Crystal, Space group, Case, Method, Remark, Result, measured
trigonal Ga₄Al₂P₃As₃, P3m1, [11-20] axis strained uniaxially by +1%, r2SCAN+D3(BJ), -, directional harmonic mean hole mass ⟨1/m_h*⟩⁻¹ 0.266 m_0, -
Hf2S, P63/mmc, +0.5% biaxial strain in the (11-20) plane, PBE, -, a-axis length 3.396 Å; cell length c 11.87 Å; density 10.95 g cm⁻³; average distance from each atom to its closest neighbor 2.640 Å; minimum first-shell distance around Hf 2.640 Å; maximum first-shell bond length around hafnium 2.644 Å, "unstrained Hf2S (P63/mmc): density 11 g/cm³ (x-ray); unstrained Hf2S (anti-2Ha-NbS2 type, P63/mmc): a = 3.37, c = 11.79 Å"
CuAu-ordered InGaSb2, P-4m2, +1% biaxial strain in the (001) plane, LDA, -, a-axis length 4.455 Å; cell length c 6.171 Å; density 5.804 g cm⁻³; average distance from each atom to its closest neighbor 2.682 Å; minimum first-shell distance around Ga 2.652 Å; maximum first-shell bond length around gallium 2.652 Å, -
tetragonal SrAg₂Si₂, I4/mmm, -, PBEsol, -, frequency of the lowest Γ-point optical mode (negative values denote imaginary frequencies) 91.25 cm⁻¹, -
monoclinic ZrTa₃Si₄, Pm, external pressure of 2 GPa, LDA, -, volume 15.2 Å³ per atom, -
hexagonal CoFe, P-6m2, [0001] axis strained uniaxially by +1%, PBEsol, doubtful, N(E) within ~0.2 eV of E_F 1.753 states/eV per atom; average Fermi velocity 2.552 10⁵ m/s; energy difference ΔE with respect to the unstrained lattice 1.674 meV/atom; uniaxial stress σ (positive in tension) 5.031 GPa, -
Pb2SO5, C2/m, +2% biaxial strain in the (001) plane, SCAN, -, energy difference ΔE with respect to the unstrained lattice 3.277 meV/atom; direction-averaged in-plane stress σ_ip (positive for tension) 1.879 GPa, -
NiCu3, R-3m, -0.5% biaxial strain in the (0001) plane, PBE, -, volume 11.5 Å³ per atom, -
Sb2SSeTe, -, "sheet, +4.5% biaxial strain in its plane", PBE+D3(BJ), without LO-TO splitting, maximum zone-center phonon frequency (no LO-TO splitting) 213 cm⁻¹, -
CdZnSn2O6, R3, R3 order with 54% unlike pairs, MACE-MPA-0 (machine-learned potential), -, elastic modulus C44 39.18 GPa; maximum phonon frequency at Γ (simulation cell) 639.3 cm⁻¹; energy difference ΔE with respect to the R3 arrangement having 46% dissimilar-atom pairs 40.96 meV/atom, -
Ga2Al2AsSb3, R3m, -2.25% uniaxial strain along [0001], PBEsol, without LO-TO splitting, maximum zone-center phonon frequency (no LO-TO splitting) 337 cm⁻¹, -
monoclinic ordered W₀.₂₅Mo₀.₇₅N, C2/m, -1.2% equibiaxial strain in (100), PBEsol, -, N(E) within ~0.2 eV of E_F 0.452 states/eV per atom; energy difference ΔE with respect to the unstrained lattice 6.907 meV/atom; direction-averaged in-plane stress σ_ip (positive for tension) -9.034 GPa, -